First-principles data

Li3SmSb2 (space group P-3m1), Sb vacancy by r²SCAN with HSE06 band edges (remark: further charges may be stable; 4f levels left out) -> trap level Et − Ev (0/+) 0.07 eV, trap depth Ec − Et (0/+) 0.00 eV
NaPO₃NH₃ (space group P6₃), Nᵢ by r²SCAN with HSE06 band edges -> trap level Et − Ev (0/+) 2.21 eV, trap depth Ec − Et (0/+) 4.85 eV, trap level Et − Ev (-/0) 3.67 eV, trap depth Ec − Et (-/0) 3.40 eV, trap level Et − Ev (3-/-) 5.13 eV, trap depth Ec − Et (3-/-) 1.94 eV